Crystal, Space group, Case, Method, Remark, Energy of substitution [eV]
AlGeP, P3m1, "Pb substituting for Ge (next to 1 Al and 3 Ge), 1 in 8", PBEsol+D3, doubtful: it includes the strain energy of another functional's geometry, 1.16
orthorhombic AlCu6Ti, Pmm2, "Ga dopant on an Al site, 1 in 4", MACE-MPA-0 (machine-learned potential), -, 0.44
tetragonal BCuS2, I-42d, "Ni dopant on a Cu site, 1 in 8", DFT (LDA), doubtful: it includes the strain energy of another functional's geometry, 0.45
orthorhombic Ag2AlCa5, Fmmm, "Sn dopant on an Al site, 1 in 4", DFT-PBEsol, -, -1.41